Computed values

crystal; symmetry; system; functional; result
GeSc₂STe₃; #160; -1% biaxial strain in the (0001) plane; HSE06 hybrid DFT; calculated VBM–CBM gap 0.00 eV
InCrHf₂; #65; -; MACE-MPA-0 (machine-learned potential); volume per atom 19.2 Å³/atom
ilmenite-type SnCdO₃; -; -; r2SCAN meta-GGA; formation energy -1.64 eV/atom
V₃Ta₄; #191; -; DFT-LDA; volume per atom 15.5 Å³/atom
CuNaSe; #194; -; r2SCAN meta-GGA; hole eff. mass (directional harmonic avg.) 0.181 mₑ
GaAl₃N₃Bi; #156; -; HISS+SOC; calculated VBM–CBM gap 0.00 eV
Al₃CoIr₂Ti₃; #189; -; TM; "mean density of states in a window of roughly ±0.2 eV centred on EF 0.455 states/eV per atom; spin polarization near the Fermi level 23.23 %; largest single-site spin moment (m_max) 0.438 μB"
GaRu₃NbTi; #38; -; WC; mean density of states in a window of roughly ±0.2 eV centred on EF 0.202 states/eV per atom